First-principles data

crystal	case	theory	remark	result
monoclinic (P21/c) Hf0.5Zr0.5O2 with Sc on 6.25% of the cation sites and compensating vacancies on 1.56% of the O sites	clamped to the polar phase's (111) plane at +1% biaxial strain, in its own lowest orientation, one quasi-random Hf15Zr15Sc2O63 cell	HSE06 on r2SCAN+rVV10 geometries	not checked against measurements	computed VBM–CBM gap (counting any defect levels) 5.10 eV
wurtzite GaN alloyed with B at 6.25% of the cation sites	stress-free, one quasi-random Ga45B3N48 cell	r²SCAN	the same calculation in HSE06 missed its lab check	computed VBM–CBM gap (counting any defect levels) 2.52 eV
wurtzite AlN with Mg on 25% of the cation sites and Hf on 25% of the cation sites	stress-free, one quasi-random Al24Mg12Hf12N48 cell	HSE	this method missed its lab check	computed VBM–CBM gap (counting any defect levels) 3.14 eV
orthorhombic Pca2_1 ZrO$_{2}$ with Gd and Ce on 6.25% and 3.12% of the cation sites and compensating V_O on 1.56% of the O sites	stress-free, one quasi-random Zr29Gd2CeO63 cell	DFT-LDA	not checked against measurements; 4f levels left out	computed VBM–CBM gap (counting any defect levels) 1.86 eV
wurtzite GaN alloyed with La at 33.3% of the cation sites	(0001) film at +1% biaxial strain, one quasi-random Ga32La16N48 cell, uniform polarization reversal through the layered hexagonal structure	HSE06 on r2SCAN+rVV10 geometries	-	computed VBM–CBM gap (at the transition state) 1.84 eV
NaTaO$_{3}$ perovskite	(001) film at +1% biaxial strain, space group P21/m	DD-PBE0 on r2SCAN+rVV10 geometries	not checked against measurements	computed VBM–CBM gap 4.33 eV
polar orthorhombic (Pca21) ZrO2 with Ce on 6.25% of the cation sites	(111) film at -2% biaxial strain, one quasi-random Zr30Ce2O64 cell, uniform polarization reversal with oxygen crossing the cation planes, through Pbcm	HSE06 on r2SCAN+rVV10 geometries	-	computed VBM–CBM gap (at the transition state) 4.10 eV
polar orthorhombic (Pca21) ZrO2 with Gd on 12.5% of the cation sites and Ta on 12.5% of the cation sites	stress-free, one quasi-random Zr24Gd4Ta4O64 cell	GGA-PBEsol	not checked against measurements; 4f levels left out	computed VBM–CBM gap (counting any defect levels) 3.57 eV
Be-substituted wurtzite Al$_{0.75}$Sc$_{0.25}$N, 18.8% on cation sites, with 6.25% of N sites vacant to compensate	stress-free, one quasi-random Al27Sc12Be9N45 cell, lowest unconstrained path found for polarization reversal in 48 formula units	HSE06 on r2SCAN+rVV10 geometries	-	computed VBM–CBM gap (at the transition state) 3.02 eV
wurtzite GaN alloyed with In at 33.3% of the cation sites	(0001) film at +1% biaxial strain, one quasi-random Ga32In16N48 cell	r2SCAN+rVV10	the same calculation in HSE06 missed its lab check	computed VBM–CBM gap (counting any defect levels) 1.27 eV
tetragonal (P42/nmc) ZrO2 with La on 6.25% of the cation sites and Ta on 6.25% of the cation sites	clamped to the polar phase's (001) plane at -2% biaxial strain, in its own lowest orientation, one quasi-random Zr28La2Ta2O64 cell	HSE06 on r2SCAN+rVV10 geometries	not checked against measurements	computed VBM–CBM gap (counting any defect levels) 5.41 eV
polar orthorhombic (Pca21) ZrO$_{2}$ with Si on 3.12% of the cation sites	stress-free, one quasi-random Zr31SiO64 cell	HSE	not checked against measurements	computed VBM–CBM gap (counting any defect levels) 5.57 eV